Calculated properties

Crystal & Symmetry & System & Method & Remark & Calculated bandgap energy [eV] & lab value \\
\hline
monoclinic La$_{7}$YO$_{12}$ & Pm & - & HSE06 & - & 3.7 & - \\
monoclinic ordered Mo$_{0.75}$W$_{0.25}$O$_{3}$ & Cm & (001) in-plane biaxial strain of +1% & SOGGA11 & - & 2.0 & - \\
trigonal Fr$_{2}$TiH$_{6}$ & P-3m1 & cell parameters taken from Fr$_{2}$HfH$_{6}$ & PBEsol & - & 0.8 & - \\
orthorhombic Fe$_{5}$Co$_{6}$Ga & Cmmm & shear strain of +0.75% between the [001] and [010] directions & HSEsol & - & 0.0 & - \\
rhombohedral Ti$_{5}$Si & R32 & P = 7.5 GPa & PBEsol & - & 0.0 & - \\
orthorhombic Mg$_{3}$FeO$_{4}$ & Cmmm & - & LDA & not the ground state & 0.0 & - \\
MnCoSn & I4mm & - & r2SCAN & - & 0.0 & - \\
In4AlPAs4 & Imm2 & - & PBE0 & - & 1.4 & - \\
monoclinic Ta$_{2}$Se$_{5}$ & C2/c & - & r2SCAN0 & doubtful & 1.1 & - \\
monoclinic WPt$_{2}$Se$_{4}$STe & Cm & - & r2SCAN & - & 0.0 & - \\
cubic NaAc$_{2}$FeO$_{6}$ & Fm-3m & - & r2SCAN+rVV10 & not the ground state & 1.3 & - \\
cubic Mg$_{4}$La$_{4}$Zn$_{3}$CdIn$_{4}$ & P-43m & - & r2SCAN+SOC & - & 0.0 & - \\
Re2S3Se & R3m, No. 160 & - & HSE06+D3(BJ) & - & 0.0 & - \\
monoclinic SiTe & C2 & uniaxial strain ε = +1% along [100] & vdW-DF3-opt2 & - & 0.3 & unstrained SiTe (amorphous): optical gap 1.24 eV (mobility edge to mobility edge transition, pump-probe reflectivity) \\
delafossite YCuO2 & R-3m & - & RS-DDH+SOC & - & 4.4 & YCuO2 (phase not stated): optical gap 3.5 eV \\
tetragonal Mo$_{5}$RuGe$_{2}$ & P-4m2 & - & PBEsol & - & 0.0 & - \\